| Crystal | Symmetry | Theory | Result |
|---|---|---|---|
| Y2ScInN4 | Pmmm | DD-RSH-CAM | calculated smallest direct gap 1.696 eV |
| tetragonal GaIr3V2 | P4/mmm | PBEsol+DMFT | largest local d moment surviving at long times in the paramagnet 0.315 μ_B; maximum instantaneous local moment of a d shell 1.859 μ_B; QP mass enhancement 1.253 |